Relaxed structures from a DFT study of the aqueous cleavage of the Si-H bond of SiH-H on an edge of a ten-atom cage cut from silicon and capped with H, as on a (100) face (a cluster model of silicon) by water (helped by H3PO4); 3 further explicit waters

They can include metastable forms and fragments. Learned potentials proposed many of the starting structures.

The reactants' complex (27 H, 8 O, 1 P and 10 Si atoms, singlet), relaxed in B3LYP-D4 in a continuum of water:
46
pbc="F F F"
Si -0.969 1.803 -4.465
Si -2.988 1.639 -3.28
Si -2.741 2.636 -1.168
Si -1.032 1.574 0.043
Si 0.966 1.782 -1.17
Si 0.744 0.74 -3.261
Si 0.189 -1.522 -2.974
Si -1.833 -1.705 -1.795
Si -3.533 -0.627 -3.002
Si -1.601 -0.687 0.307
H -2.881 -0.793 1.062
O -0.772 0.124 3.955
O 1.411 0.51 2.488
P 2.65 -0.383 2.88
O 3.048 -0.056 4.36
O 2.159 -1.874 2.93
O 3.773 -0.119 1.947
O 1.067 -0.125 6.018
O 1.92 -3.044 0.646
O 3.769 -1.408 -0.47
H -0.621 3.236 -4.676
H -1.119 1.168 -5.805
H -4.074 2.328 -4.037
H -2.418 4.082 -1.332
H -4.026 2.542 -0.42
H -0.9 2.231 1.374
H 2.102 1.173 -0.429
H 1.272 3.227 -1.369
H 2.029 0.849 -4.012
H 0.053 -2.176 -4.306
H 1.272 -2.223 -2.232
H -2.179 -3.146 -1.616
H -4.826 -0.75 -2.271
H -3.699 -1.274 -4.333
H -0.556 -1.405 1.084
H -1.286 -0.678 3.768
H -1.408 0.856 3.906
H 0.568 0.348 3.004
H 2.29 -0.075 5.045
H 2.012 -2.333 2.026
H 1.049 0.636 6.62
H 0.305 0.003 5.408
H 2.546 -2.494 0.105
H 1.047 -2.911 0.244
H 3.807 -0.863 0.354
H 3.415 -0.814 -1.149

The products' complex (27 H, 8 O, 1 P and 10 Si atoms, singlet), relaxed in B3LYP-D4 in a continuum of water:
46
pbc="F F F"
Si 1.301 4.499 -1.638
Si 3.181 3.423 -0.735
Si 2.613 2.575 1.376
Si 0.858 1.028 1.181
Si -1.021 2.061 0.226
Si -0.457 2.959 -1.87
Si 0.269 1.262 -3.32
Si 2.07 0.108 -2.354
Si 3.839 1.636 -2.108
Si 1.483 -0.737 -0.239
H 3.177 -1.223 3.649
O -3.685 -1.647 0.573
O -0.233 -2.303 3.935
P -1.238 -2.585 2.888
O -1.946 -1.269 2.411
O -2.331 -3.589 3.427
O -0.692 -3.317 1.6
O -2.06 -1.531 -1.668
O 0.253 -1.873 -0.347
O -4.125 -4.241 1.566
H 1.634 5.078 -2.97
H 0.891 5.617 -0.743
H 4.308 4.393 -0.606
H 2.195 3.688 2.273
H 3.797 1.914 1.992
H 0.52 0.502 2.532
H -2.116 1.067 0.062
H -1.523 3.15 1.11
H -1.645 3.642 -2.461
H -0.852 0.327 -3.617
H 0.703 1.865 -4.611
H 2.493 -1.011 -3.246
H 5.023 0.959 -1.511
H 4.233 2.144 -3.452
H 2.629 -1.486 0.34
H -3.179 -1.659 -0.272
H -3.926 -2.58 0.76
H 3.297 -0.809 3.022
H -2.645 -1.384 1.663
H -3.019 -3.87 2.754
H -2.176 -0.695 -2.149
H -2.171 -2.223 -2.34
H -0.566 -1.672 -0.875
H -0.289 -2.736 0.879
H -5.015 -4.454 1.89
H -3.86 -5.003 1.025
